Formula & System & Theory & Remark & Bond dissociation energy at 0 K [eV] \\
\hline
gas-phase dissociation AlH2(NHtBu) → AlH(NHtBu) + H & - & PBE0-D3(BJ)//ωB97X-D3(BJ) & not checked against measurements & 3.40 \\
gas-phase dissociation GeMe3(NH2) → GeMe2(NH2) + CH3 & - & B2GP-PLYP-D3(BJ)//ωB97X-D3(BJ) & not checked against measurements & 3.28 \\
gas-phase dissociation AlCl2(dmae) → AlCl2 + dmae & dmae: 2-dimethylaminoethoxo & B2GP-PLYP-D3(BJ)//ωB97X-D3(BJ) & not checked against measurements & 6.27 \\
gas-phase dissociation Sn(vinyl)3 → Sn(vinyl)2 + C2H3 & - & B2GP-PLYP-D3(BJ)//ωB97X-D3(BJ) & not checked against measurements & 1.81 \\